When KAmSe4 (P4/nbm) is calculated with r2SCAN+rVV10, the absolute local spin moment on Am including SOC is 5.87 Bohr magnetons and the total spin moment M_spin with spin–orbit coupling (SOC) is 5.89 μB per formula unit.
We ran r²SCAN on Pd14PtZn intermetallic (P4/mmm) and found that its absolute local spin moment on Pd including SOC is 0.27 Bohr magnetons, its absolute local spin moment on Pt including SOC is 0.33 Bohr magnetons and its total spin moment M_spin with spin–orbit coupling (SOC) is 3.97 μB per formula unit.
We ran r²SCAN on magnesium iron antimonide (MgFeSb) (P4/nmm) and found that its absolute local spin moment on Fe including SOC is 2.95 Bohr magnetons.
When Cr2CoIr8 intermetallic (C2/m) is calculated with r²SCAN, the absolute local spin moment on Cr including SOC is 2.38 Bohr magnetons and the absolute local spin moment on Co including SOC is 2.00 Bohr magnetons.
When cerium tin bromide (Ce2SnBr8) (C2/m) is calculated with r2SCAN+rVV10, the absolute local spin moment on Ce including SOC is 0.99 Bohr magnetons.
We ran r2SCAN+rVV10 on rubidium silver protactinium telluride (RbAgPaTe3) (Cmcm) and found that its absolute local spin moment on Pa including SOC is 0.99 Bohr magnetons.
We ran r²SCAN on MgMnRhPt intermetallic (F-43m) and found that its absolute local spin moment on Mn including SOC is 3.96 Bohr magnetons, its absolute local spin moment on Rh including SOC is 0.44 Bohr magnetons, its absolute local spin moment on Pt including SOC is 0.26 Bohr magnetons and its total spin moment M_spin with spin–orbit coupling (SOC) is 4.58 μB per formula unit.
When K2PaMoO6 (I4/mmm) is calculated with r²SCAN, the absolute local spin moment on Mo including SOC is 0.44 Bohr magnetons.
When WMo6Cr (P4/mmm) is calculated with r²SCAN, the absolute local spin moment on Cr including SOC is 1.28 Bohr magnetons and the total spin moment M_spin with spin–orbit coupling (SOC) is 0.42 μB per formula unit.
We ran r²SCAN on BaUPO2 (Cmcm) and found that its absolute local spin moment on U including SOC is 0.75 Bohr magnetons.
We ran r2SCAN+U on CuCrSbO6 (P42nm) and found that its absolute local spin moment on Cu including SOC is 1.03 Bohr magnetons, its absolute local spin moment on Cr including SOC is 1.68 Bohr magnetons and its absolute local spin moment on O including SOC is 0.17 Bohr magnetons.
We ran r²SCAN on CoPtGa2 (P4/mmm) and found that its absolute local spin moment on Co including SOC is 1.10 Bohr magnetons and its total spin moment M_spin with spin–orbit coupling (SOC) is 1.03 μB per formula unit.
We ran r2SCAN+rVV10 on lithium silver iridium fluoride (LiAg2IrF8) (P2/m) and found that its absolute local spin moment on Ag including SOC is 0.27 Bohr magnetons.
We ran r²SCAN on potassium platinum fluoride (KPtF6) (R-3) and found that its absolute local spin moment on Pt including SOC is 0.26 Bohr magnetons and its total spin moment M_spin with spin–orbit coupling (SOC) is 0.67 μB per formula unit.
We ran r²SCAN on FePt6Cu (P4/mmm) and found that its absolute local spin moment on Fe including SOC is 3.53 Bohr magnetons and its total spin moment M_spin with spin–orbit coupling (SOC) is 4.44 μB per formula unit.
We ran r²SCAN on hafnium titanium indium nitride (HfTi2InN) (P4/mmm) and found that its absolute local spin moment on Ti including SOC is 0.39 Bohr magnetons.
When Pd6AgAu intermetallic (C2/m) is calculated with r²SCAN, the absolute local spin moment on Pd including SOC is 0.22 Bohr magnetons and the total spin moment M_spin with spin–orbit coupling (SOC) is 1.32 μB per formula unit.
We ran r²SCAN on lead rhodium fluoride (Pb2RhF8) (P-1) and found that its absolute local spin moment on Rh including SOC is 0.56 Bohr magnetons and its total spin moment M_spin with spin–orbit coupling (SOC) is 0.98 μB per formula unit.
When marcasite CrSb2 is calculated with r²SCAN, the absolute local spin moment on Cr including SOC is 3.10 Bohr magnetons.
When rubidium cerium palladium telluride (RbCePdTe3) (P21/m) is calculated with r2SCAN+rVV10, the absolute local spin moment on Ce including SOC is 0.31 Bohr magnetons.
We ran r²SCAN on Sr2AuF6 (Cmce) and found that its absolute local spin moment on Au including SOC is 0.57 Bohr magnetons.
We ran r2SCAN+U on Na2SrPuBr8 (P2/m) and found that its absolute local spin moment on Pu including SOC is 3.85 Bohr magnetons and its total spin moment M_spin with spin–orbit coupling (SOC) is 3.88 μB per formula unit.
We ran r2SCAN+rVV10 on tantalum niobium selenide (TaNbSe4) (P-6m2) and found that its absolute local spin moment on Ta including SOC is 0.41 Bohr magnetons, its absolute local spin moment on Nb including SOC is 0.53 Bohr magnetons and its total spin moment M_spin with spin–orbit coupling (SOC) is 1.66 μB per formula unit.
We ran r2SCAN+U on strontium plutonium chloride (Sr2PuCl8) (C2/m) and found that its absolute local spin moment on Pu including SOC is 3.66 Bohr magnetons and its total spin moment M_spin with spin–orbit coupling (SOC) is 3.86 μB per formula unit.
When Sc6Co5Pt intermetallic (Cmmm) is calculated with r²SCAN, the absolute local spin moment on Sc including SOC is 0.33 Bohr magnetons, the absolute local spin moment on Co including SOC is 1.26 Bohr magnetons and the total spin moment M_spin with spin–orbit coupling (SOC) is 1.79 μB per formula unit.
We ran r²SCAN on Ti2MnPdPt2Al2 (P-4m2) and found that its absolute local spin moment on Mn including SOC is 3.28 Bohr magnetons.
We ran r2SCAN+U on CaLaCrSnO6 (Pc) and found that its absolute local spin moment on Cr including SOC is 2.43 Bohr magnetons and its total spin moment M_spin with spin–orbit coupling (SOC) is 3.00 μB per formula unit.
We ran r²SCAN on EuPtIn intermetallic (Pnma) and found that its absolute local spin moment on Eu including SOC is 6.70 Bohr magnetons.
When Ti2CrIr2AgAl2 (P-4m2) is calculated with r²SCAN, the absolute local spin moment on Ti including SOC is 0.28 Bohr magnetons, the absolute local spin moment on Cr including SOC is 1.94 Bohr magnetons and the total spin moment M_spin with spin–orbit coupling (SOC) is 1.42 μB per formula unit.
We ran r²SCAN on Gd2MgIrO6 (P21/c) and found that its absolute local spin moment on Gd including SOC is 6.82 Bohr magnetons and its total spin moment M_spin with spin–orbit coupling (SOC) is 13.13 μB per formula unit.
When Sc3FeAl3Sn2 intermetallic (P-62m) is calculated with r²SCAN, the absolute local spin moment on Fe including SOC is 1.52 Bohr magnetons.
We ran r²SCAN on strontium nickel iridium arsenide (Sr2Ni3IrAs4) (P-4m2) and found that its absolute local spin moment on Ir including SOC is 0.23 Bohr magnetons.